monoclinic CuO (double counting: following, kelvin: 600) was studied in r²SCAN+DMFT at 600 K, paramagnetic, where its largest PM-state long-lived site magnetic moment along one axis calculated with DMFT equals 0.82 Bohr magnetons and its largest DMFT instantaneous local moment m_inst along the spin quantisation axis equals 0.93 Bohr magnetons.
Cs3MoO4 (space group Pnma) (double counting: following, kelvin: 600) was studied in r²SCAN+DMFT at 600 K, paramagnetic, where its largest PM-state long-lived site magnetic moment along one axis calculated with DMFT equals 0.80 Bohr magnetons and its largest DMFT instantaneous local moment m_inst along the spin quantisation axis equals 1.63 Bohr magnetons.
Within r²SCAN+DMFT at 600 K, paramagnetic, MoO5S (space group P4/n) (double counting: following, kelvin: 600) is found to have a largest PM-state long-lived site magnetic moment along one axis calculated with DMFT of 2.70 Bohr magnetons and a largest DMFT instantaneous local moment m_inst along the spin quantisation axis of 2.88 Bohr magnetons.
BaNbO6PbV (space group F-43m) (double counting: following, kelvin: 600) was studied in r²SCAN+DMFT at 600 K, paramagnetic, where its largest PM-state long-lived site magnetic moment along one axis calculated with DMFT equals 1.91 Bohr magnetons.
Within r²SCAN+DMFT at 600 K, paramagnetic, Al3CrO6 (space group R3) (double counting: following, kelvin: 600) is found to have a largest PM-state long-lived site magnetic moment along one axis calculated with DMFT of 2.93 Bohr magnetons and a largest DMFT instantaneous local moment m_inst along the spin quantisation axis of 3.06 Bohr magnetons.